{"compound": "Cu2Co3O8", "space_group": "P-1", "method": "r2SCAN+U", "hole mass (at 20° from the normal to the ac plane) [m_e]": 0.72, "hole mass (at 4° from a) [m_e]": 5.2, "hole mass (normal to the ab plane) [m_e]": 28}
{"compound": "AsB2Mg2Ni5", "space_group": "P4/mbm", "method": "DFT (r2SCAN)", "electrons per atom (filled shells, Ni 3d)": 8.9, "band centre from the Fermi level (filled shells, Ni 3d) [eV]": -2.51, "electrons per atom (filled shells, B 2p)": 2.9, "band centre from the Fermi level (filled shells, B 2p) [eV]": -4.64, "electrons per atom (filled shells, As 4s)": 1.7, "band centre from the Fermi level (filled shells, As 4s) [eV]": -12.25}
{"compound": "GaNi2Y", "space_group": "Pmma", "method": "DFT (r2SCAN)", "computed band gap [eV]": 0.00}
{"compound": "beta-O3Rh2", "method": "DFT (r2SCAN)", "bulk over shear modulus": 2.20, "longitudinal sound speed [km/s]": 7.13, "transverse sound speed [km/s]": 3.80, "mean sound speed [km/s]": 4.24, "Debye temperature [K]": 579, "minimum lattice thermal conductivity [W/(m K)]": 1.7}
{"compound": "C16H14N2O4", "space_group": "P-1", "method": "r2SCAN+rVV10 shifted to the HSE06 gap", "onset of direct absorption at 1 per μm [eV]": 3.53, "computed onset above band gap [eV]": 0.00, "onset of direct absorption at 10 per μm [eV]": 3.64, "direct absorption at 589 nm [per μm]": 0.00, "efficiency of an ideal solar cell 0.5 μm thick by direct absorption [%]": 1.1}
{"compound": "ordered Hf0.25Zr0.75Si", "space_group": "Pm", "method": "DFT (r2SCAN)", "unscreened plasma energy of free electrons [eV]": 2.87, "lowest plasmon [eV]": 18.23, "sunlight absorbed by an opaque piece [%]": 45, "daylight through a 10 nm film [%]": 27, "width of hyperbolic range [eV]": 0.00, "mean interband ε2 from 800 to 2500 nm": 40}
{"compound": "Br4MgV", "space_group": "P2/m", "method": "hybrid DFT (HSE06)", "sizes of the largest moments within atomic spheres (V) [μB]": 2.58}
{"compound": "O4Ra2Th", "space_group": "Pbam", "method": "DFT (r2SCAN)", "field gradient Vzz (Ra) [×10²¹ V/m²]": -30.1, "field gradient's asymmetry (Ra)": 0.07, "field gradient Vzz (Th) [×10²¹ V/m²]": 54.1, "field gradient's asymmetry (Th)": 0.04, "quadrupole coupling size (Th) [MHz]": 4065, "highest NQR line (Th) [MHz]": 1219}
{"compound": "CuLaMnSi2", "space_group": "I-4m2", "method": "DFT (r2SCAN)", "colour CIELAB (L*)": 75, "colour CIELAB (a*)": -1, "colour CIELAB (b*)": 1, "colour CIELAB (C*)": 2}
{"compound": "CrO4Rh", "space_group": "P2_1/c", "method": "r2SCAN+U", "mean Bader charge (Cr) [e]": 2.07, "mean Bader charge (Rh) [e]": 1.73, "mean Bader charge (O) [e]": -0.95}
{"compound": "BrCs4H2I", "space_group": "P2/m", "method": "r2SCAN+rVV10 shifted to the HSE06 gap", "refractive index at long wavelengths": 1.68, "electronic permittivity": 2.83, "refractive index at 589 nm": 1.72, "birefringence at long wavelengths": 0.017, "birefringence at 589 nm": 0.020, "Abbe number": 24}
{"compound": "NPtTiV2", "space_group": "P4/mmm", "method": "DFT (r2SCAN)", "sizes of spin moments (with spin-orbit coupling, V) [μB]": 1.08}